{"formula": "Sc2CSb", "sg": "P6_3/mmc", "xc": "HISS", "remark": "without LO-TO splitting", "top zone-centre optical mode [1/cm]": 556}
{"formula": "NbCo4Al", "sg": "F-43m", "xc": "r²SCAN", "remark": "without LO-TO splitting", "top zone-centre optical mode [1/cm]": 399}
{"formula": "Ba3NiO4", "sg": "R-3c", "case": "uniaxially strained by -2.4% along [11-20]", "xc": "HSE06", "remark": "without LO-TO splitting", "top zone-centre optical mode [1/cm]": 614}
{"formula": "B5Bi2As2Sb", "sg": "R3m", "xc": "r²SCAN", "remark": "without LO-TO splitting", "top zone-centre optical mode [1/cm]": 666}
{"formula": "omega-Nb", "sg": "P6/mmm", "case": "+3% uniaxial strain along [1-100]", "xc": "HSE06", "remark": "without LO-TO splitting", "top zone-centre optical mode [1/cm]": 197}
{"formula": "CaRhCoP2", "sg": "I-4m2", "case": "under +3% shear between [110] and [001]", "xc": "r²SCAN", "remark": "without LO-TO splitting", "top zone-centre optical mode [1/cm]": 363}
{"formula": "Ga2SiSe", "sg": "I-42d", "case": "-1% biaxial strain in the (100) plane", "xc": "r²SCAN", "remark": "without LO-TO splitting", "top zone-centre optical mode [1/cm]": 414}
{"formula": "VBiO5", "sg": "C2/c", "xc": "r²SCAN", "remark": "without LO-TO splitting", "top zone-centre optical mode [1/cm]": 901}